{"formula": "Th2N2Se", "sg": "P-3m1", "xc": "r2SCAN", "E_form [eV per atom]": -2.20}
{"formula": "ZrF4", "sg": "P-1", "case": "no spin", "xc": "r2SCAN+rVV10", "E_form [eV per atom]": -3.98, "measured": "ZrF4 (C2/c): formation enthalpy -457 kcal/mol"}
{"formula": "Rh1 Sb1 Te1", "sg": "P213", "xc": "r2SCAN", "E_form [eV per atom]": -0.56}
{"formula": "Cu2 O5 Zr2", "sg": "P-1", "xc": "r2SCAN", "E_form [eV per atom]": -2.60}